First-principles data

Within r2SCAN meta-GGA, Ca4Pt3Cu (space group Pmm2) is found to have a plasma frequency of 3.53 eV, a rms Fermi velocity of 6.36 ×10⁵ m/s, a resistivity times mean free path of 26.5 ×10⁻¹⁶ Ω m², a lowest plasma frequency of 2.63 eV, a highest plasma frequency of 4.17 eV and a resistivity times mean free path along best axis of 20.3 ×10⁻¹⁶ Ω m².
RhPd3Ge2 (space group Pmc21) was studied in r2SCAN meta-GGA, where its plasma frequency equals 3.04 eV, its rms Fermi velocity equals 4.54 ×10⁵ m/s, its resistivity times mean free path equals 26.0 ×10⁻¹⁶ Ω m², its lowest plasma frequency equals 2.01 eV, its highest plasma frequency equals 3.83 eV and its resistivity times mean free path along best axis equals 17.3 ×10⁻¹⁶ Ω m².
Ti11Rh4Pd9 (space group Cmmm) was studied in r2SCAN meta-GGA, where its plasma frequency equals 2.19 eV, its rms Fermi velocity equals 2.18 ×10⁵ m/s, its resistivity times mean free path equals 24.2 ×10⁻¹⁶ Ω m², its lowest plasma frequency equals 1.84 eV, its highest plasma frequency equals 2.57 eV and its resistivity times mean free path along best axis equals 18.8 ×10⁻¹⁶ Ω m².
LaCoPO (space group P4/nmm) was studied in r2SCAN meta-GGA, where its plasma frequency equals 3.38 eV, its rms Fermi velocity equals 5.67 ×10⁵ m/s, its resistivity times mean free path equals 24.5 ×10⁻¹⁶ Ω m², its lowest plasma frequency equals 0.46 eV, its highest plasma frequency equals 4.12 eV and its resistivity times mean free path along best axis equals 16.5 ×10⁻¹⁶ Ω m².
Within r2SCAN meta-GGA, Hf4Ni3Rh (space group Pmm2) is found to have a plasma frequency of 3.47 eV, a rms Fermi velocity of 3.38 ×10⁵ m/s, a resistivity times mean free path of 14.8 ×10⁻¹⁶ Ω m², a lowest plasma frequency of 3.34 eV, a highest plasma frequency of 3.56 eV and a resistivity times mean free path along best axis of 14.4 ×10⁻¹⁶ Ω m².
Within r2SCAN meta-GGA, MnPd9Ga2 (space group P4/mmm) is found to have a plasma frequency of 3.19 eV, a rms Fermi velocity of 2.79 ×10⁵ m/s, a resistivity times mean free path of 15.8 ×10⁻¹⁶ Ω m², a lowest plasma frequency of 2.49 eV, a highest plasma frequency of 3.49 eV and a resistivity times mean free path along best axis of 13.8 ×10⁻¹⁶ Ω m².
beta-Tb was studied in r2SCAN meta-GGA, where its plasma frequency equals 4.82 eV, its rms Fermi velocity equals 3.66 ×10⁵ m/s and its resistivity times mean free path equals 8.51 ×10⁻¹⁶ Ω m².
Ti3NbZn (space group C2/m) was studied in r2SCAN meta-GGA, where its plasma frequency equals 1.62 eV, its rms Fermi velocity equals 1.36 ×10⁵ m/s, its resistivity times mean free path equals 27.5 ×10⁻¹⁶ Ω m², its lowest plasma frequency equals 1.55 eV, its highest plasma frequency equals 1.67 eV and its resistivity times mean free path along best axis equals 26.2 ×10⁻¹⁶ Ω m².
Within r2SCAN meta-GGA, LaIr2Zn2 (space group P4/mmm) is found to have a plasma frequency of 4.05 eV, a rms Fermi velocity of 5.13 ×10⁵ m/s, a resistivity times mean free path of 16.9 ×10⁻¹⁶ Ω m², a lowest plasma frequency of 3.53 eV, a highest plasma frequency of 4.29 eV and a resistivity times mean free path along best axis of 15.2 ×10⁻¹⁶ Ω m².
Within r2SCAN meta-GGA, Pd2CuAl (space group I4/mmm) is found to have a plasma frequency of 7.12 eV, a rms Fermi velocity of 10.8 ×10⁵ m/s, a resistivity times mean free path of 10.6 ×10⁻¹⁶ Ω m², a lowest plasma frequency of 6.08 eV, a highest plasma frequency of 8.84 eV and a resistivity times mean free path along best axis of 7.03 ×10⁻¹⁶ Ω m².
YNiGa (space group Pnma) was studied in r2SCAN meta-GGA, where its plasma frequency equals 3.48 eV, its rms Fermi velocity equals 3.73 ×10⁵ m/s, its resistivity times mean free path equals 16.1 ×10⁻¹⁶ Ω m², its lowest plasma frequency equals 2.88 eV, its highest plasma frequency equals 3.96 eV and its resistivity times mean free path along best axis equals 12.8 ×10⁻¹⁶ Ω m².
Within r2SCAN meta-GGA, Co2Ir (space group Pnma) is found to have a plasma frequency of 5.20 eV, a rms Fermi velocity of 3.79 ×10⁵ m/s, a resistivity times mean free path of 7.91 ×10⁻¹⁶ Ω m², a lowest plasma frequency of 5.10 eV, a highest plasma frequency of 5.32 eV and a resistivity times mean free path along best axis of 7.04 ×10⁻¹⁶ Ω m².
Within r2SCAN meta-GGA, A15 Mo3Ge (space group Pm-3n) is found to have a plasma frequency of 5.77 eV, a rms Fermi velocity of 6.32 ×10⁵ m/s and a resistivity times mean free path of 9.50 ×10⁻¹⁶ Ω m².
Within r2SCAN meta-GGA, Mg5Ir3 (space group Cmmm) is found to have a plasma frequency of 4.50 eV, a rms Fermi velocity of 6.77 ×10⁵ m/s, a resistivity times mean free path of 17.6 ×10⁻¹⁶ Ω m², a lowest plasma frequency of 3.13 eV, a highest plasma frequency of 5.08 eV and a resistivity times mean free path along best axis of 13.6 ×10⁻¹⁶ Ω m².
CaNiCuP2 (space group I-4m2) was studied in r2SCAN meta-GGA, where its plasma frequency equals 4.30 eV, its rms Fermi velocity equals 6.45 ×10⁵ m/s, its resistivity times mean free path equals 17.3 ×10⁻¹⁶ Ω m², its lowest plasma frequency equals 4.26 eV, its highest plasma frequency equals 4.37 eV and its resistivity times mean free path along best axis equals 16.1 ×10⁻¹⁶ Ω m².
Within r2SCAN meta-GGA, Li3AmAs2 (space group P-3m1) is found to have a plasma frequency of 2.49 eV, a rms Fermi velocity of 2.92 ×10⁵ m/s, a resistivity times mean free path of 24.0 ×10⁻¹⁶ Ω m², a lowest plasma frequency of 1.10 eV, a highest plasma frequency of 2.95 eV and a resistivity times mean free path along best axis of 17.5 ×10⁻¹⁶ Ω m².